Computed values

When the reaction N2H4* → 2 NH2* on Mo(110) precovered with 1.1 PhMe per nm² (1.75 nm² cell) is calculated with rev-vdW-DF2 (remark: not checked against measurements), the reaction energy with each species adsorbed separately is -2.69 eV.
We ran optB88-vdW//rev-vdW-DF2 on the surface reaction H2O(ads) + Cl(ads) → HCl(ads) + OH(ads) on Ru(0001) bearing 5.9 preadsorbed Cl per nm² (1.02 nm² cell) (remark: not checked against measurements) and found that its reaction energy with each species adsorbed separately is 1.22 eV.
When CH2CHCH* → CHCHCH* + H* on the Si-terminated Mo5Si3(110) surface is calculated with optB88-vdW//rev-vdW-DF2 (remark: not checked against measurements), the reaction energy with each species adsorbed separately is -0.16 eV.
We ran HSE06-D3(BJ)//r2SCAN+rVV10 with a ωB97M-V cluster correction on the etch step (*Si)2(*SiH)Si• + PF5(g) → (*Si)2(*SiH)SiF + PF4(g) (the dangling bond taking F from PF5) on H-terminated Si(100)-(2×1) (one H per dimer atom) (1.18 nm² cell) (remark: not checked against measurements; other bonds change too) and found that its reaction energy ΔE_r (free reactants → free products) is -0.24 eV, its ΔE_rxn from isolated reactants to adsorbed products (before desorption) is -0.61 eV and its energy required to desorb the volatile reaction product is 0.37 eV.
When the etch step *W + *OH + HBr(g) → *W-Br + H2O(g) (HBr turning OH into H2O; once the site has reacted with 1 HBr) on half-monolayer (2×1) O adlayer in threefold sites on W(110) (1.13 nm² cell) is calculated with RPBE//r2SCAN+rVV10 (remark: not checked against measurements; other bonds change too), the reaction energy ΔE = E(separated products) − E(separated reactants) is -0.58 eV, the energy of reaction at the most favorable site found, from isolated reactants to desorbed products is -0.60 eV, the energy of reaction from the isolated reactants to the adsorbed products, without desorption is -0.69 eV and the desorption energy of the gaseous reaction product is 0.10 eV.
When CH2CH(ads) → C2H2(ads) + H(ads) on the Rh(100) surface is calculated with RPBE//rev-vdW-DF2 (remark: not checked against measurements), the reaction energy with each species adsorbed separately is -0.56 eV.
We ran rev-vdW-DF2 on the reaction ZrCp2Cl2* → Zr(cyclo[CCHCHCHCH])CpCl2* + H* on Al-terminated D023-ZrAl3(110) (remark: this method puts whole depositions too far uphill) and found that its reaction energy with each species adsorbed separately is -0.28 eV.
We ran rev-vdW-DF2 on the cleavage of AlH2I* into AlH2* and I* on the Al/Cu-terminated (101) surface of θ-phase CuAl2 (remark: this method puts whole depositions too far uphill) and found that its reaction energy with each species adsorbed separately is -0.12 eV.
When Ni(tmeda)Cl2* + AlH(CH3)2* → Ni(tmeda)Cl* + AlH(CH3)2Cl* on Al-terminated NiAl(100) (tmeda: tetramethylethylenediamine) is calculated with rev-vdW-DF2 (remark: this method puts whole depositions too far uphill; a bond is so stretched that an adsorbate may be little more than its pieces), the reaction energy with each species adsorbed separately is -0.16 eV.
When CH3C(O)O* + O* -> CH2C(O)O* + OH* on Pt (111) is calculated with RPBE//rev-vdW-DF2 (remark: not checked against measurements), the reaction energy with each species adsorbed separately is 0.94 eV.
We ran r2SCAN on r2SCAN+rVV10 geometries on the reaction Si-C + HBr → Si-Br + H-C of one molecule with one Si-C bond in H-free amorphous silicon oxycarbide with 9 at.% C (Si42C10O64 model) (at one 1.89 Å bond picked as typical, with the attacked Si bonded to 2 O and 2 C, and the leaving C to 4 Si at angles of 82°, 112° and 120° to the bond) (remark: the same calculation in r2SCAN+rVV10 missed its lab check on reaction energies; the glass is a bond-switching model) and found that its reaction energy ΔE referenced to the isolated molecule and the bare glass, negative if favorable is 1.62 eV.
We ran rev-vdW-DF2 on the decomposition of adsorbed Al(N(CH3)2)Cl to surface-bound Al(N(CH3)2) and an adsorbed chlorine atom on the Al/Ru-terminated (110) surface of RuAl (remark: this method puts whole depositions too far uphill) and found that its reaction energy with each species adsorbed separately is 0.25 eV.
We ran r2SCAN+rVV10//rev-vdW-DF2 on the reaction HI* → H* + I* on Ir(111) precovered with 1.9 (MeCp) per nm² (1.61 nm² cell) (remark: not checked against measurements) and found that its reaction energy with each species adsorbed separately is -1.97 eV.
We ran rev-vdW-DF2 on CH2NH* → CH2N* + H* on Si/Ti-terminated Ti5Si3(0001) (remark: not checked against measurements; the program warned about an electronic state) and found that its reaction energy with each species adsorbed separately is -1.58 eV.
When the etch step (*Ge)2(*GeF)GeF + F(g) → (*Ge)2GeF2 + *GeF• (F• breaking the Ge-Ge dimer bond) on Ge(100)-(2×1):F with one F on each dimer atom (1.28 nm² cell) is calculated with HSE06-D3(BJ)//r2SCAN+rVV10 with a ωB97M-V cluster correction (remark: not checked against measurements), the energy of reaction, separated reactants to product is -3.65 eV.
When acetylacetonate release SiHOC(CH3)(CHC(CH3)(O))* → acac* + SiH* on mixed Co/Si-terminated CoSi2(110) (acac: acetylacetonate) is calculated with optB88-vdW//rev-vdW-DF2 (remark: not checked against measurements), the reaction energy with each species adsorbed separately is -0.18 eV.
We ran r2SCAN+rVV10 on the reaction O-H* + O-Ga(OH)2* → (O)2Ga(OH)* + H2O (condensation; following O-H* + GaMe3 → O-GaMe2* + CH4 and then O-GaMe2* + H2O → O-GaMe(OH)* + CH4 and then O-GaMe(OH)* + H2O → O-Ga(OH)2* + CH4; the grafted Ga is bonded to one O and one OH of the surface) on hydroxylated monoclinic HfO2(-111), with 2.3 terminal OH and 2.3 bridging OH per nm² (1.31 nm² cell) (remark: not checked against measurements) and found that its energy of reaction to the separated products is 2.13 eV, its energy of reaction to the adsorbed products (desorption not included) is 0.99 eV and its energy cost of desorbing the gaseous product from the surface is 1.14 eV.
We ran optB88-vdW//rev-vdW-DF2 on the surface reaction cyclo[CH2CH2CH2CHCH](ads) → cyclo[CH2CH2CHCHCH](ads) + H(ads) on HfN(100) with mixed Hf/N termination (remark: not checked against measurements) and found that its reaction energy with each species adsorbed separately is -0.21 eV.
We ran r2SCAN+rVV10 on the etch step (*Ge)2(*SiH)Ge• + F2(g) → (*Ge)2(*SiH)GeF + F(g) (the dangling bond taking F from F2) on H-covered Si0.5Ge0.5(100) surface (2×1, 1 H on each dimer atom) (1.22 nm² cell) (remark: not checked against measurements; one random arrangement of the alloy; other bonds change too) and found that its reaction energy ΔE_r (free reactants → free products) is -3.21 eV, its ΔE_rxn from isolated reactants to adsorbed products (before desorption) is -6.83 eV and its energy required to desorb the volatile reaction product is 3.63 eV.
We ran r2SCAN+rVV10//rev-vdW-DF2 on the reaction Ta(CH3)3(NH)Cl2* → Ta(CH3)3Cl2* + NH* on N-terminated ε-TaN(10-11) (remark: this method puts whole depositions too far uphill) and found that its reaction energy with each species adsorbed separately is -1.11 eV.
We ran rev-vdW-DF2 on the reaction Si3H8* → SiH3SiH2* + SiH3* on Si-terminated NbSi2(10-12) precovered with 6.5 Br per nm² (1.53 nm² cell) (remark: not checked against measurements; the surface itself rearranges; an adsorbed state may be short-lived; the layer rearranges into a higher form than its reference, and a lower one may exist) and found that its reaction energy with each species adsorbed separately is -0.48 eV.
When the reaction NH3* + O* → NH2* + OH* on Mo/Si-terminated tetragonal MoSi2(110) is calculated with rev-vdW-DF2 (remark: not checked against measurements), the reaction energy with each species adsorbed separately is 0.46 eV.
We ran r2SCAN+rVV10//rev-vdW-DF2 on the reaction AlCl* → Al* + Cl* on Al/Cu-terminated η2-CuAl(001) (axes b < c < a) (remark: this method puts whole depositions too far uphill) and found that its reaction energy with each species adsorbed separately is -0.07 eV.
When CH3CHCHC(ads) → CH2CHCHC(ads) + H(ads) on NiSi(010) (Ni/Si termination, b < a < c) is calculated with RPBE//rev-vdW-DF2 (remark: not checked against measurements), the reaction energy with each species adsorbed separately is 0.15 eV.